Simulation summary

Crystal, Case, Theory, Remark, "Energy of segregation from the ninth to the first atomic layer, with the H of that site evolved as ½ H₂ gas, negative when favourable [eV]"
"strained Si(001)-2x1:H (−3.0% in-plane, negative for compression)", "neutral Te atom on Si's site, periodic surface cell, 2.22 nm²", r2SCAN+rVV10, this method missed its lab check, -1.67